DFT results

InGaAsSb in P3m1, +1% biaxial strain in the (0001) plane, other dimensions held by PBE → density of electronic states g(E) within roughly 0.2 eV on either side of the Fermi level 0.120 states/eV per atom, strain energy 1.774 meV atom⁻¹, average in-plane stress (tensile positive) 0.975 GPa